First-principles data

Formula; System; Method; Remark; Segregation energy from its most stable site in bulk Al (negative if bound) (most stable site) [eV]
O segregated at the fcc Al Σ5 (210)[001] symmetric tilt GB; GB solute coverage = 1.12 atoms nm⁻²; RPBE; the same calculation in r2SCAN missed its lab check; -0.14